First-principles data

Calculations on a (100)-oriented surface of Cu5Sn2Te7 in C2 (top layer Te, then Cu) with r2SCAN+rVV10 yield a work function of 5.13 eV.